Simulation summary

Calculations on a free-standing (001) film of 6 cation layers cut from tetragonal (P42/nmc) HfO2 (indexed on a 3.6 × 3.6 × 5.2 Å cell, with 1 NH3 taken up on each face per 25 Å² cell) with one-shot HSE06 on r2SCAN+rVV10 orbitals and geometries (remark: not checked against measurements; the lowest empty level may be a vacuum state; the film left that phase as it relaxed, and what it became depends on the search; sensitive to the arrangement of H; the k-mesh can miss a band edge) yield a depth of the conduction band minimum below the vacuum level, averaged over both faces of 0.56 eV.